With PBEsol+SOC, we obtain for TlPd5P in P4/mmm a plasma frequency of 3.2 eV, a root-mean-square Fermi velocity of 0.66 ×10⁶ m/s, a logarithmic moment ω_ln of the Eliashberg function of 13 meV, an α²F(ω)/ω-weighted RMS phonon energy of 18 meV, a product λ⟨ω²⟩ of electron-phonon coupling strength and mean-square phonon energy of 40 meV² and an energy below which phonons contribute 50% of the EPC constant λ of 13 meV.
Calculations on hexagonal Al2CaO4 (at a temperature of 300 K) with r²SCAN yield a phonon frequency at which cumulative κ_lat reaches 50% of the total of 71 cm^-1 and a phonon frequency at which cumulative κ_lat reaches 90% of the total of 280 cm^-1.
Calculations on V2SrO6 in Pnma with r²SCAN yield a Sr RMS displacement per axis at 0 K of 0.041 angstrom, a V RMS displacement per axis at 0 K of 0.039 angstrom and an O RMS displacement per axis at 0 K of 0.059 angstrom.
With r²SCAN+U, we obtain for LiNi(SO4)F in P-1 a ΔE_hull of 1 meV/atom and a mass per unit volume of 3.47 g cm⁻³.
With r²SCAN+rVV10, we obtain for CuRbBr3 in I4/mmm a vibrational free energy F_vib at T = 50 K of 16 meV/atom, a vibrational free energy F_vib at T = 100 K of 7 meV/atom, a vibrational free energy F_vib at T = 200 K of -27 meV/atom, a vibrational free energy F_vib at T = 298 K of -72 meV/atom, a vibrational free energy F_vib at T = 600 K of -254 meV/atom and a vibrational free energy F_vib at T = 1000 K of -556 meV/atom.
Calculations on ZnGeSe2 in P3m1 with r²SCAN+rVV10 and r²SCAN (remark: signs depend on the cell's orientation) yield a piezoelectric matrix element e15 (stress-charge form) of 0.21 C/m², a piezoelectric matrix element e22 (stress-charge form) of 0.41 C/m², a piezoelectric matrix element e31 (stress-charge form) of 0.24 C/m² and a piezoelectric matrix element e33 (stress-charge form) of 1.12 C/m².
With r²SCAN, we obtain for CrSc2TeO8 in Cmmm (at a temperature of 600 K) a phonon frequency at which cumulative κ_lat reaches 50% of the total of 99 cm^-1 and a phonon frequency at which cumulative κ_lat reaches 90% of the total of 288 cm^-1.
With r²SCAN, we obtain for α-CaF2 (at a temperature of 600 K) a lattice component of thermal conductivity (κ_l) of 5.1 W m-1 K-1, a κ_lat without phonon-isotope scattering of 5.1 W m-1 K-1, a lattice thermal conductivity at a grain size of 100 nm of 4.4 W m-1 K-1, a phonon thermal diffusivity of 1.7 mm²/s, a volumetric heat capacity at constant volume of 2.98 MJ/(m³ K) and a heat-capacity-weighted mean anharmonic linewidth relative to frequency (%) of 6.3.
Calculations on bismuthinite (Bi2S3) in Pnma with r²SCAN+SOC (remark: The undoped crystal's own electrons and holes change the coefficient by 10 μV/K or more up to 10¹⁸ per cm³ at 900 K, and the second set's often at heavier doping and lower temperature too. Those values hang on the gap, and on giving electrons and holes the same relaxation time. r2SCAN usually makes a gap too narrow. HSE06 gives these bands a gap of 1.46 eV) yield an intrinsic carrier density at 600 K of 2.5e+15 per cm³ and an intrinsic carrier density at 900 K of 2e+17 per cm³.
With r²SCAN+rVV10, we obtain for LuRbSe2 in R-3m (at a temperature of 300 K) a phonon frequency at which cumulative κ_lat reaches 50% of the total of 51 cm^-1 and a phonon frequency at which cumulative κ_lat reaches 90% of the total of 103 cm^-1.
With r²SCAN+SOC, we obtain for holes in SrSn2O3 in Pcca a Seebeck coefficient S at T = 600 K and doping concentration 1e+18 cm⁻³ of 744 μV/K, a Seebeck coefficient S at T = 600 K and doping concentration 1e+19 cm⁻³ of 546 μV/K, a Seebeck coefficient S at T = 600 K and doping concentration 1e+20 cm⁻³ of 349 μV/K and a Seebeck coefficient S at T = 600 K and doping concentration 1e+21 cm⁻³ of 158 μV/K.
Calculations on Pt3PdAg2S8 in P2/m (at a temperature of 600 K) with r²SCAN yield a lattice component of thermal conductivity (κ_l) of 2.2 W m-1 K-1, a κ_lat without phonon-isotope scattering of 2.2 W m-1 K-1, a lattice thermal conductivity at a grain size of 100 nm of 1.5 W m-1 K-1, a phonon thermal diffusivity of 1.1 mm²/s, a volumetric heat capacity at constant volume of 2.07 MJ/(m³ K) and a heat-capacity-weighted mean anharmonic linewidth relative to frequency (%) of 2.7.